First-principles data

r²SCAN gives Co6Ge2B in Amm2 a V/N of 11 Å3/atom.
r²SCAN gives chromium manganese carbide (Cr2MnC2) in Pnma a formation enthalpy of 0.0 eV atom⁻¹.
r²SCAN with the RPA's correction gives intermetallic TiPt5Al in P4/mmm a mean formation energy of a set of vacancies (RPA-corrected) of 1.79 eV.
r²SCAN predicts that the (111) surface plane of zirconium niobium germanide (ZrNbGe) in P4/nmm has a surface energy per unit area of 2.0 J/m².